First-principles data

[r2SCAN] copper aluminum telluride (I-42d): shear modulus = 27 GPa, Young's modulus = 70 GPa
[r2SCAN+rVV10] PtAu2ZrO5 (Pnma): atomic volume = 13.1 Å³ per atom
[derived from diffusion Monte Carlo on cohesion (with LDA's fixed nodes) and from the RPA on formation and cohesion (on r2SCAN's orbitals)] SbO(PO4) (C2/c): cohesive energy missed by the RPA = 0.32 eV atom⁻¹
[r2SCAN+rVV10] niobium triselenide(20-1) surface (P21/m): E_surf = 0.30 J m⁻²
[r2SCAN+rVV10] BaSn2As2 (P63/mmc): bulk modulus B = 45 GPa
[r2SCAN] Y4BiO4I(311) surface (Cmmm): E_vac − E_VBM = 4.44 eV
[r2SCAN] barium monoaluminate (Pmmn): volumetric mass density = 4.86 g/cm3, cohesive energy per atom = 6.13 eV atom⁻¹ [experimental value: BaAl2O4 (P63): density = 3.99 g/cm³]
[r2SCAN] Hf2SiN4 (Pnma): volumetric mass density = 9.65 g/cm3, E_hull (compound itself excluded from the hull) = 130 meV per atom, cohesive energy per atom = 6.77 eV atom⁻¹
[r2SCAN+U] La4Ti2ReO12 (R-3): enthalpy of formation = -3.39 eV atom⁻¹
[r2SCAN] AgCuAl2S4 (Pc): shear modulus = 28 GPa, Young's modulus = 75 GPa
[r2SCAN+U] Cu2NiV2O8 (C2/m): net magnetization = 0.00 μ_B/atom
[r2SCAN] Y2RhSb (Pnma): enthalpy of formation = -1.02 eV atom⁻¹